{"compound": "Li3Pd2Ag", "space_group": "P-3m1", "method": "r²SCAN", "300 K resistivity of 8-nm-wide square nanowires calculated with the r²SCAN functional [μΩ·cm]": 7.5}